Calculated properties

## Ag3PTe4 in Pmn21, orthorhombic
PET-OMAD-S (machine-learned potential) results
E_f: 0.08 eV/atom

## Nb2IrS6 in C2/m, monoclinic, two-dimensional structure, 1-layer-thick film
vdW-DF results
remark: doubtful: it includes the strain energy of another functional's geometry
E_f: -0.87 eV/atom

## Ca3Ag2Al9 in C2/m, monoclinic, Hg_Al center (8-fold site), substitution level 1/18
LDA results
density of states N(E) averaged over approximately EF ± 0.4 eV: 0.282 states/eV per atom

## SrBiO3 in R3, rhombohedral, V_Sr⁰ center (site 2 of 2), 30-atom simulation cell, with respect to the elemental phases
r2SCAN results
energy of formation: 7.76 eV

## Nb3SnS6 in P6322, hexagonal, Ta_Nb center (site 2 of 2), substitution level 1/12
r2SCAN results
density of states N(E) averaged over approximately EF ± 0.4 eV: 0.323 states/eV per atom

## Ba2Mg3Al in R-3m, rhombohedral, Pb_Al center, substitution level 1/4
r2SCAN results
a-axis lattice constant: 6.420 Å
c lattice constant: 16.04 Å
doped-site bond distance d_avg, averaged over the 6 nearest neighbours: 3.344 Å
change in cell volume per atom: 1.037 %

## Zr5Ge3N in P63/mcm, hexagonal
HSE06 results
E_f: -1.19 eV/atom

## Ca3Ta3WN8 in R-3m, Cl substituting for N (6-fold site), 1 in 16
HSE12s results
remark: doubtful: the average over energy may be far from the value at the Fermi level itself, and can even change the other way
density of states N(E) averaged over approximately EF ± 0.4 eV: 0.318 states/eV per atom